First-principles data

- rhombohedral K₂SnSi₃O₉ [R3]: r2SCAN elastic constant (C15) -3.6 GPa
- rhombohedral Ac₂SeF₄ [R3̄m]: r2SCAN with spin–orbit coupling valence spin splitting 0.00 meV, valence spin splitting coefficient α 0.00 eV Å, conduction spin splitting 0.00 meV, conduction spin splitting coefficient α 0.00 eV Å
- tetragonal Ca₂Rh₃GaSi₄ [P4̄m2]: r2SCAN unscreened plasma energy of free electrons 4.69 eV, least unscreened plasma energy over polarisations 2.89 eV, lowest plasmon 17.05 eV, plasmonic quality −ε1/ε2 at 633 nm 0.83, sunlight absorbed by an opaque piece 35 %, daylight through a 10 nm film 42 %
- orthorhombic Y₃Pt₂Al₉ [Immm]: r2SCAN colour CIELAB (L*) 79, colour CIELAB (a*) 0.00, colour CIELAB (b*) 2, colour CIELAB (C*) 2
- rhombohedral CsYIn₂I₆ [R3]: r2SCAN+rVV10 energy of formation -1.16 eV/atom
- NaUF5·H2O [P21/c]: r2SCAN+U energy above hull 2 meV/atom, density 5.37 g/cm³
- K2Ca2(CO3)3 [R3]: r2SCAN mean Bader charge (K) 0.88 e, mean Bader charge (Ca) 1.66 e, mean Bader charge (C) 2.33 e, mean Bader charge (O) -1.34 e
- CaCuCmO3Cl [P4/nmm]: r2SCAN energy of formation -2.54 eV/atom